- MgAl$_2$Se$_4$ (space group I-4), point defect Se$_{\mathrm{i}}^{0}$, 56-atom cell, μ$_i$ = μ$_i$(pure element): DFT (LDA) (remark: doubtful: it includes the strain energy of another functional's geometry) formation enthalpy 1.22 eV
- NaCaLuH$_6$ (space group P-6), point defect Na$_{\mathrm{Ca}}^{0}$, 54-atom cell, μ$_i$ = μ$_i$(pure element): MACE-MPA-0 (machine-learned potential) formation enthalpy 1.44 eV
- Zn8S5SeTe2 (space group P3m1), neutral Zn vacancy (site 3 of 8), 48-atom cell, from the pure elements: optB86b-vdW (remark: doubtful: it includes the strain energy of another functional's geometry) formation enthalpy 2.49 eV
- ordered Cd$_{0.75}$Hg$_{0.25}$Te (space group Pmm2), point defect V$_{\mathrm{Te}}^{0}$ (next to 2 Cd and 2 Hg), 32-atom cell, μ$_i$ = μ$_i$(pure element): DFT-r2SCAN formation enthalpy 2.04 eV
- Cd$_6$SSe$_5$ (space group P31m), point defect O$_{\mathrm{i}}^{0}$, 36-atom cell, μ$_i$ = μ$_i$(pure element): r²SCAN+D4 (remark: doubtful: it includes the strain energy of another functional's geometry) formation enthalpy 0.04 eV
- Cr$_2$FeRhN (space group P4/mmm), point defect V$_{\mathrm{Fe}}^{0}$, 30-atom cell, μ$_i$ = μ$_i$(pure element): DFT-r2SCAN (remark: doubtful) formation enthalpy 1.09 eV
- TaPt4 (space group C2/m), neutral Ta vacancy, 30-atom cell, Pt-rich: r²SCAN+D3(BJ)+SOC (remark: doubtful: it includes the strain energy of another functional's geometry) formation enthalpy 2.00 eV
- W5Mo3 (space group Pmm2), neutral W-on-Mo antisite (next to 4 Mo and 4 W), 32-atom cell, W-rich: SevenNet-l3i5 (machine-learned potential) formation enthalpy -0.06 eV